Task: estimate the r²SCAN+rVV10 result for the (010) Ba$_2$MgBiSb surface (Cmc2$_1$) (top layer Ba, then Bi).
Answer: outer atoms move out from slab middle (Ba) -0.28 Å

Q: What does r2SCAN give for the (10-11) surface of CeGa2 (P6/mmm) (ending in Ga over Ce)?
A: The outer atoms move out from slab middle (Ga) is -0.17 Å.

Task: estimate the HSE06 result for the $\mathrm{O_{i}}$-$\mathrm{O_{i}}$ associate in 4H-SiC.
Answer: net spin moment (charge 0) 0 μB and net spin moment (charge -2) 0 μB

Task: estimate the r2SCAN result for the $\mathrm{Cu_{i}}$-$\mathrm{Ga_{Al}}$ associate in α-Al$_2$O$_3$ (R$\bar{3}$c).
Answer: binding energy (positive if they attract) (Ga_Al(0) + Cu_i(+3) → Ga_Al–Cu_i(+3)) 0.16 eV, binding energy (positive if they attract) (Ga_Al(0) + Cu_i(+2) → Ga_Al–Cu_i(+2)) 0.09 eV and binding energy (positive if they attract) (Ga_Al(0) + Cu_i(+1) → Ga_Al–Cu_i(+1)) 0.08 eV

Q: What does HSE06 give for Al on Sn's site next to Ta on Sn's site in rutile SnO2 (P42/mnm)?
A: The transition level above valence band (+1/0) is 0.39 eV and the transition level below conduction band (+1/0) is 2.46 eV.

Q: What does r2SCAN give for a (101)-oriented surface of B2CRh2Tb (I4/mmm) (terminated by Rh over B)?
A: The work function is 4.43 eV.

Q: What does HSE06 give for the (111) surface of PtAs2 (Pa-3) (ending in 3 As over As, from the bulk band edges)?
A: The ionization potential is 5.27 eV.

Task: estimate the r²SCAN+rVV10 with HSE06 band edges result for the point defect $\mathrm{F_{i}}$ in AsSF (P2$_1$/m).
Answer: unpaired electrons (charge +1) 0.00, unpaired electrons (charge 0) 1 and unpaired electrons (charge -1) 0.00

Q: What does r²SCAN with HSE06 band edges give for the point defect $\mathrm{Li_{Hg}}$ in HgZn$_2$S$_3$ (Fdd2) (in the growth regime where the defect forms most readily) (remark: further charges may be stable)?
A: The formation energy with Fermi level at valence band top (charge +1) is 0.82 eV and the formation energy with Fermi level at valence band top (charge -1) is 1.10 eV.

Task: estimate the r2SCAN result for a random mixed crystal of Sc$_{0.75}$La$_{0.25}$Pd$_3$ (Pm$\bar{3}$m).
Answer: volume 16.4 Å³ per atom

Q: What does r2SCAN give for the (0001) surface of TaNbGaC (P63mc) (ending in Ta over C)?
A: The work function is 4.93 eV.

Task: estimate the r²SCAN+rVV10 with HSE06 band edges result for Eu on Cd's site in CdCON2H4Cl2 (P-1) (in equilibrium with the phases into which the crystal would decompose).
Answer: formation energy with Fermi level at valence band top (charge +1) -1.42 eV, formation energy with Fermi level at valence band top (charge 0) 0.65 eV, formation energy with Fermi level at valence band top (charge -1) 5.68 eV, formation energy with Fermi level at valence band top (charge -2) 10.05 eV and formation energy with Fermi level at valence band top (charge -3) 16.13 eV

Q: What does HSE06 give for the (10-14) surface of Rb3Cr(OH)6 (R-3c) (ending in H over Rb0.5OH2 (out of RbO2H2), Rb0.5O (out of RbO2H2), O and RbCr, from the bulk band edges)?
A: The electron affinity is 0.14 eV.

Q: What does r²SCAN with HSE06 band edges give for the point defect $\mathrm{Sb_{Sn}}$ in SnB$_4$O$_7$ (Pmn2$_1$) (remark: further charges may be stable)?
A: The unpaired electrons (charge +1) is 0.00, the unpaired electrons (charge 0) is 1 and the unpaired electrons (charge -1) is 0.00.

Task: estimate the r2SCAN result for the point defect $\mathrm{V_{F}}$[0] in Zn$_3$Sb$_4$O$_6$F$_6$ (I$\bar{4}$3m) (F-rich chemical potentials).
Answer: unrelaxed formation energy 5.47 eV and change of net moment 0.9 μB

Q: What does r²SCAN with HSE06 band edges give for ScAlCO (P6$_3$mc)?
A: The p type limit above valence band is 0.30 eV and the n type limit below conduction band is -0.58 eV.

Q: What does r²SCAN+rVV10 give for the (101) Ba$_2$HgS$_3$ surface (Pnma) (top layer Ba, then S, S and S)?
A: The filled surface states above valence top is 0.22 eV, the empty surface states below conduction bottom is 0.14 eV and the tensile surface stress averaged over directions is -0.2 N/m.

Task: estimate the r²SCAN with HSE06 band edges result for the point defect $\mathrm{K_{Ba}}$ in paralstonite BaCa(CO$_3$)$_2$ (remark: further charges may be stable).
Answer: unpaired electrons (charge 0) 1 and unpaired electrons (charge -1) 0.00

Q: What does r2SCAN give for the (0001) Sr$_3$(BO$_3$)As surface (P6$_3$/mmc) (top layer a half layer of As, then Sr)?
A: The outer atoms move out from slab middle (As) is -0.24 Å.

Q: What does r2SCAN give for the (101) SrRu$_2$Zn$_2$B surface (P4/mmm) (top layer a half layer of RuB, then Zn)?
A: The surface energy is 1.54 J/m².

Task: estimate the HSE06 result for the (010) wolframite-type InNbO$_4$ surface (top layer 2 O, then In, from the bulk band edges).
Answer: electron affinity 3.11 eV

Task: estimate the r²SCAN+rVV10 result for the (001) surface of CuCrP2Se6 (C2) (ending in 3 Se over P, from the bulk band edges).
Answer: electron affinity 4.48 eV

Q: What does r²SCAN+rVV10 give for the (111) cubic antiperovskite Sr$_3$PbO surface (top layer O, then Sr$_3$Pb)?
A: The work function is 3.65 eV.

Task: estimate the r2SCAN result for the $\mathrm{V_{Si}}$-$\mathrm{F_{O}}$ associate in alpha-quartz SiO$_2$ (remark: F_O–v_Si(-3) may not be converged).
Answer: transition level above valence band (-2/-3) 4.04 eV

Task: estimate the r²SCAN+rVV10 result for the (010) Ba$_2$TiS$_4$ surface (P2$_1$/m) (top layer S, then Ba$_2$TiS$_2$).
Answer: surface energy 0.46 J/m²

Q: What does HSE06 give for the point defect $\mathrm{I_{Te}}$ in CdTe (P6$_4$22)?
A: The transition level above valence band (+1/0) is 0.92 eV and the transition level below conduction band (+1/0) is 0.00 eV.
In experiments on CdTe (F-43m), the defect level below the conduction band is 14 meV (for I, donor, Te site, photoluminescence) and the defect level below the conduction band is 14.8 meV, or 0.0148 eV (for I, donor, Te site, Hall effect).

Q: What does r2SCAN give for the (010) ordered Cs$_{0.75}$Na$_{0.25}$Pb surface (Cmcm) (top layer Cs, then 2 Pb)?
A: The outer atoms move out from slab middle (Cs) is -1.34 Å.

Task: estimate the r²SCAN with HSE06 band edges result for the point defect $\mathrm{Co_{Cu}}$ in SrCu$_2$GeSe$_4$ (Ama2) (remark: further charges may be stable).
Answer: unpaired electrons (charge +1) 3 and unpaired electrons (charge 0) 2

Q: What does r2SCAN give for the (001) Sc$_6$Ru$_5$Si surface (Cmmm) (top layer Ru$_2$Si, then 3 Sc and, on the other side, top layer 3 Sc, then 3 Ru)?
A: The mean surface energy is 2.07 J/m² and the mean tensile surface stress averaged over directions is 1.8 N/m.

Task: estimate the r2SCAN result for the (111) CrCoPt$_2$ surface (P4/mmm) (top layer CrCoPt$_2$, then CrCoPt$_2$).
Answer: work function 4.92 eV

Q: What does r²SCAN+rVV10 with HSE06 band edges give for Sn on Bi's site in BiInTeS2 (P21/m) (remark: further charges may be stable)?
A: The emission width at 300 K (electron capture at charge 0) is 0.30 eV.

Q: What does r²SCAN with HSE06 band edges give for the point defect $\mathrm{Ba_{Au}}$ in half-Heusler ScAuSn (F$\bar{4}$3m)?
A: The unpaired electrons (charge +1) is 0.00 and the unpaired electrons (charge 0) is 1.